Crystal, Symmetry, Case, Theory, Result
cubic Y2O3, "Ia-3, cubic", "N(O)-N(O) complex, q = +2, S = 1, approximate C2 symmetry", PBEsol on HSE06 geometries, total nitrogen spin population 1.62 electrons; total oxygen spin population 0.14 electrons; total yttrium spin population 0.23 electrons
β-Si3N4, "P63/m, hexagonal", "Rh(i) defect, q = 0, S = 1/2, approximately C1 symmetry", HSE06 hybrid DFT, total nitrogen spin population 0.13 electrons; total rhodium spin population 0.88 electrons; total silicon spin population -0.01 electrons
ZnO, -, "N(O)-S(O) complex, charge state 0, total spin 1/2, point group approx. Cs", r2SCAN on HSE06 geometries, total nitrogen spin population 0.61 electrons; total oxygen spin population 0.14 electrons; total sulfur spin population 0.11 electrons; total zinc spin population 0.14 electrons
monoclinic ZrO2, P21/c, "N on O's site next to Ta on Zr's site, charge -1, spin 1/2, on the O site with 4 Zr at a mean 2.21 Å, about C1 symmetry", PBEsol on HSE06 geometries, total nitrogen spin population 0.03 electrons; total oxygen spin population 0.25 electrons; total tantalum spin population 0.41 electrons; total zirconium spin population 0.31 electrons